With r2SCAN+rVV10, we obtain for demicheleite-(Cl) (BiSCl) a Bi 6s electron count per atom (filled states) of 1.9, an occupied Bi 6s band centre relative to the VBM of -9.58 eV, a Bi 6p electron count per atom (filled states) of 2.1, a S 3p electron count per atom (filled states) of 4.6, an occupied S 3p band centre relative to the VBM of -1.90 eV and a Cl 3p electron count per atom (filled states) of 5.5.

With r2SCAN, we obtain for ScNb2Ru5B2 in Cmmm a B 2p electron count per atom (filled states) of 2.4 and an E_F-referenced center of mass of the occupied B 2p partial DOS of -4.12 eV.

Calculations on Ba8RhPdAu2 in P2/m with r2SCAN yield an Au 5d electron count per atom (filled states) of 9.8 and an E_F-referenced center of mass of the occupied Au 5d partial DOS of -4.85 eV.

Calculations on orthorhombic BaCrTe3 in Pbcm with r2SCAN+rVV10 yield a Ba 5p electron count per atom (filled states) of 6.0, an E_F-referenced center of mass of the occupied Ba 5p partial DOS of -13.67 eV, a Cr 3d electron count per atom (filled states) of 4.9, an E_F-referenced center of mass of the occupied Cr 3d partial DOS of -2.37 eV, a Te 5s electron count per atom (filled states) of 1.8 and an E_F-referenced center of mass of the occupied Te 5s partial DOS of -11.17 eV.

With r2SCAN+rVV10, we obtain for C14H32B2MnO18 in P-1 a Mn 3d electron count per atom (filled states) of 5.2, an occupied Mn 3d band centre relative to the VBM of -1.56 eV, a H 1s electron count per atom (filled states) of 0.4, an occupied H 1s band centre relative to the VBM of -8.24 eV, a B 2p electron count per atom (filled states) of 1.2 and an occupied B 2p band centre relative to the VBM of -6.26 eV.

With r2SCAN, we obtain for orthorhombic W2CrAl in Immm a W 5d electron count per atom (filled states) of 5.0, an E_F-referenced center of mass of the occupied W 5d partial DOS of -2.84 eV, a Cr 3d electron count per atom (filled states) of 5.1, an E_F-referenced center of mass of the occupied Cr 3d partial DOS of -2.08 eV, an Al 3p electron count per atom (filled states) of 2.4 and an E_F-referenced center of mass of the occupied Al 3p partial DOS of -3.59 eV.

With r2SCAN, we obtain for RhGa2 in Cmcm a Rh 4d electron count per atom (filled states) of 8.4, an E_F-referenced center of mass of the occupied Rh 4d partial DOS of -2.93 eV, a Ga 4s electron count per atom (filled states) of 1.0, an E_F-referenced center of mass of the occupied Ga 4s partial DOS of -7.01 eV, a Ga 4p electron count per atom (filled states) of 2.0 and an E_F-referenced center of mass of the occupied Ga 4p partial DOS of -4.09 eV.

Calculations on Rb2GeOTeSe in C2/m with r2SCAN+rVV10 yield a Rb 4p electron count per atom (filled states) of 6.0, an occupied Rb 4p band centre relative to the VBM of -10.67 eV, a Ge 4s electron count per atom (filled states) of 1.0, an occupied Ge 4s band centre relative to the VBM of -8.41 eV, a Ge 4p electron count per atom (filled states) of 1.6 and an occupied Ge 4p band centre relative to the VBM of -4.24 eV.